DFT results

LiMnNa3O3 (Cc)
functional: r²SCAN
net spin moment: 0.00 μ_B/atom

LiMnNbO4 (P4322)
functional: GGA-PBEsol
remark: not the ground state
net spin moment: 0.71 μ_B/atom

Ca2Mn2O5 (Pbam)
functional: r²SCAN
remark: not the ground state
net spin moment: 0.89 μ_B/atom

VSnSe4 (P2/m), +3.6% uniaxial strain along [001], other dimensions held
functional: PBE+D3(BJ)
net spin moment: 0.13 μ_B/atom

MnNbPSb (P3m1), at 2 GPa
functional: GGA-PBEsol
net spin moment: 0.46 μ_B/atom

AlCr4CuS8 (F-43m)
functional: BLYP
net spin moment: 0.86 μ_B/atom

K6MnO4 (P63mc), spins alternating (0001) planes
functional: HSE
net spin moment: 0.00 μ_B/atom

C2Mn5ScSn2 (I4/mmm), -1.5% biaxial strain in the (110) plane
functional: GGA-PBE
net spin moment: 1.52 μ_B/atom

glaserite-type K3LuO8V2
functional: PBE+U
net spin moment: 0.00 μ_B/atom

Ca2FeSbO6 (P21/m)
functional: HSE03
remark: not the ground state
net spin moment: 0.50 μ_B/atom

CrCsP2Se7 (C2), +1% uniaxial strain along [100], other dimensions held
functional: PBE0
net spin moment: 0.27 μ_B/atom

BiMn2O6Sb (R3)
functional: GGA-PBEsol
net spin moment: 0.80 μ_B/atom

VSnS4, sheet, -2% uniaxial strain in its plane, at right angles to a shortest lattice vector
functional: GGA-PBE
net spin moment: 0.12 μ_B/atom

CdMnO2 (C2/m)
functional: PBE+U
net spin moment: 0.00 μ_B/atom

BiNi (P63/mmc), on the lattice of NiSb
functional: r²SCAN+rVV10
net spin moment: 0.00 μ_B/atom

CdO14P4V2 (P-1)
functional: GGA-PBE
net spin moment: 0.19 μ_B/atom

FeNiPdPt (Pmmm), +2% uniaxial strain along [010]
functional: r²SCAN
net spin moment: 1.26 μ_B/atom

In3Mn2Rh2Sb (Pm), on the lattice of Mn2Rh2SbBi3
functional: vdW-DF2
net spin moment: 0.00 μ_B/atom

W2CoNi (P4/mmm)
functional: WC
remark: not the ground state
net spin moment: 0.11 μ_B/atom

2H-BaMnO3 (P63/mmc), -2% biaxial strain in the (10-10) plane
functional: GGA-PBEsol
remark: not the ground state
net spin moment: 0.50 μ_B/atom

EuNi2Si (Pnma)
functional: PBE+U
net spin moment: 1.74 μ_B/atom

Fe6Lu3Ni2Tl (P63/mmc)
functional: GGA-PBE
net spin moment: 1.06 μ_B/atom

GeNiO4Sr (Pnma)
functional: r²SCAN
net spin moment: 0.00 μ_B/atom

AgCoNi (P3m1), -1.5% uniaxial strain along [0001]
functional: vdW-DF
remark: doubtful
net spin moment: 0.00 μ_B/atom